Calculated properties

At the r²SCAN level, a periodically ordered alloy containing 1 S_N per 8 N lattice sites in AlN (P63mc) (B4 parent lattice, cell formula Al8N7S, cell symmetry P3m1, total charge 0, shear plane (10-10), shear direction [-12-10], all other stresses zero) (remark: run without spin, though a magnetic state lies lower at the highest stress) shows a relative volume change at 1.4% shear strain of 0.0 %, a relative volume change at 3.5% shear strain of 0.0 %, a relative volume change at 7% shear strain of -0.1 %, a relative volume change at 10.5% shear strain of -0.2 %, a relative volume change at 14% shear strain of -0.4 % and a relative volume change at 17.5% shear strain of -0.8 %.
According to optB88-vdW//r2SCAN+rVV10, the reaction MoCl5 → MoCl4* + Cl* at a full inhibitor layer of bis(dimethylamino)dimethylsilane (bound by SiMe2(NMe2)2 + H* → SiC4H12N* + C2H7N; 2.0 per nm²) on OH-terminated amorphous TiO2 (4.1 OH nm⁻²) (slab cell with a surface area of 1.46 nm²) (remark: not checked against measurements; one patch of a glass that a learned potential made) has an E_TS relative to the separated reactants of -0.73 eV and an increase in TS energy caused by the inhibitor, relative to the uninhibited surface, each at its best site of 0.57 eV.
According to ωB97M-V//ωB97X-D3(BJ), gaseous SiMe(NHMe) (name: methyl(methylamido)silicon) (remark: not checked against measurements) has a vertical ionization energy of 8.22 eV and an adiabatic ionization energy (AIE) of 7.78 eV.
According to scalar-relativistic PBE0, an isolated As⁰–Au⁰ atom pair (lowest-energy electronic solution found, vs. two non-interacting atoms) (remark: not checked against measurements) has an E_int at R = 0.35 Å of 8953.0 eV, an E_int at R = 0.4 Å of 6151.4 eV, an E_int at R = 0.45 Å of 4344.6 eV, an E_int at R = 0.5 Å of 3102.9 eV, an E_int at R = 0.6 Å of 1628.3 eV and an E_int at R = 0.7 Å of 918.2 eV.